We ran DFT (r2SCAN) on NASICON-type TlZr₂P₃O₁₂ and found that its mean on site force constant (Tl) is 27 N/m, its mean on site force constant (Zr) is 388 N/m, its mean on site force constant (P) is 1005 N/m and its mean on site force constant (O) is 344 N/m.

When elpasolite AgCs₂SbCl₆ is calculated with r2SCAN+rVV10, the mean on site force constant (Cs) is 18 N/m, the mean on site force constant (Ag) is 52 N/m, the mean on site force constant (Sb) is 133 N/m and the mean on site force constant (Cl) is 42 N/m.

When TiSrGeO₅ (space group P2₁/c) is calculated with DFT (r2SCAN), the mean on site force constant (Sr) is 131 N/m, the mean on site force constant (Ti) is 333 N/m, the mean on site force constant (Ge) is 562 N/m and the mean on site force constant (O) is 231 N/m.

We ran r2SCAN+rVV10 on Pb₂LiNaBr₆ (space group R3) and found that its mean on site force constant (Na) is 36 N/m, its mean on site force constant (Li) is 18 N/m, its mean on site force constant (Pb) is 60 N/m and its mean on site force constant (Br) is 41 N/m.

We ran DFT (r2SCAN) on Sc₆BiO₁₂ (space group R3̄) and found that its mean on site force constant (Bi) is 406 N/m, its mean on site force constant (Sc) is 175 N/m and its mean on site force constant (O) is 173 N/m.

We ran r2SCAN+rVV10 on Al₂Rb₂Sb₃ (space group C2/m) and found that its mean on site force constant (Rb) is 30 N/m, its mean on site force constant (Al) is 94 N/m and its mean on site force constant (Sb) is 93 N/m.

When SrSnV2O8 (space group C2/c) is calculated with DFT (r2SCAN), the mean on site force constant (Sr) is 86 N/m, the mean on site force constant (Sn) is 414 N/m, the mean on site force constant (V) is 815 N/m and the mean on site force constant (O) is 255 N/m.

When Ru₇TiO₁₆ (space group Immm) is calculated with DFT (r2SCAN), the mean on site force constant (Ti) is 168 N/m, the mean on site force constant (Ru) is 441 N/m and the mean on site force constant (O) is 228 N/m.

We ran DFT (r2SCAN) on GaCdAsS (space group R3m) and found that its mean on site force constant (Cd) is 95 N/m, its mean on site force constant (Ga) is 148 N/m, its mean on site force constant (As) is 168 N/m and its mean on site force constant (S) is 135 N/m.

When CaO₂ (space group Pna2₁) is calculated with DFT (r2SCAN), the mean on site force constant (Ca) is 145 N/m and the mean on site force constant (O) is 189 N/m.

We ran DFT (r2SCAN) on EuCuSeF (space group P4/nmm) and found that its mean on site force constant (Eu) is 101 N/m, its mean on site force constant (Cu) is 35 N/m, its mean on site force constant (Se) is 100 N/m and its mean on site force constant (F) is 75 N/m.

When Sn₂Ba₃S₇ (space group P2₁/c) is calculated with r2SCAN+rVV10, the mean on site force constant (Ba) is 64 N/m, the mean on site force constant (Sn) is 246 N/m and the mean on site force constant (S) is 106 N/m.

When paramontroseite VO₂ (space group Pnma) is calculated with r2SCAN+U, the mean on site force constant (V) is 351 N/m and the mean on site force constant (O) is 226 N/m.

When Ca(O2)2 (space group P2/m) is calculated with r2SCAN+rVV10, the mean on site force constant (Ca) is 137 N/m and the mean on site force constant (O) is 287 N/m.

We ran DFT (r2SCAN) on UOF4 (space group R3m) and found that its mean on site force constant (U) is 751 N/m, its mean on site force constant (O) is 267 N/m and its mean on site force constant (F) is 115 N/m.

We ran DFT (r2SCAN) on anatase HfO₂ and found that its mean on site force constant (Hf) is 404 N/m and its mean on site force constant (O) is 229 N/m.